DFT results

Calculations on K2Te5 in C2/m with hybrid DFT (HSE06) yield a calculated direct gap Eg^dir of 1.02 eV and a calculated Eg (with SOC) of 0.66 eV. With hybrid DFT (HSE06), we obtain for cristobalite-type BAsO4 a calculated direct gap Eg^dir of 7.42 eV, a theoretical density of 3.56 g cm⁻³ and a decomposition energy (negative if stable) of -73 meV per atom. When BAsO4 (I-4) is measured, the density is 3.64 g/cm³. With hybrid DFT (HSE06), we obtain for pyrochlore Y2Ti2O7 in Fd-3m a calculated direct gap Eg^dir of 4.56 eV, a calculated Eg (with SOC) of 4.54 eV, a theoretical density of 5.02 g cm⁻³ and a decomposition energy (negative if stable) of -5 meV per atom. Experimentally, Y2Ti2O7 (Fd-3m) has a density of 5.03 g/cm³ (pyrochlore, directly measured density). Calculations on AgHg2InSe4 in I-4 with hybrid DFT (HSE06) yield a calculated direct gap Eg^dir of 0.36 eV and a calculated Eg (with SOC) of 0.26 eV. Calculations on In2MoO6 in P42/mnm with hybrid DFT (HSE06) yield a calculated direct gap Eg^dir of 2.40 eV and a theoretical density of 6.37 g cm⁻³. Calculations on Sr6HfO8 in Fm-3m with hybrid DFT (HSE06) yield a calculated direct gap Eg^dir of 5.12 eV. Calculations on Magnéli phase Ti7O13 with r2SCAN+U yield a calculated direct gap Eg^dir of 0.69 eV. With r2SCAN+U, we obtain for Li2FeScO4 in I-4m2 a calculated direct gap Eg^dir of 2.93 eV. With hybrid DFT (HSE06), we obtain for AlTaO4 in I41md a calculated direct gap Eg^dir of 4.31 eV. Calculations on Aurivillius-phase CaBi2Ta2O9 in Cmc21 with hybrid DFT (HSE06) yield a calculated direct gap Eg^dir of 4.22 eV, a theoretical density of 8.46 g cm⁻³ and a decomposition energy (negative if stable) of -19 meV per atom. Calculations on Hg2CdI6 in C2/c with hybrid DFT (HSE06) yield a calculated direct gap Eg^dir of 2.60 eV. With hybrid DFT (HSE06), we obtain for Sr3Al2O6 in P21/c a calculated direct gap Eg^dir of 5.65 eV. Measurements on Sr3Al2O6 (Pa-3) find a band gap of 6.3 eV.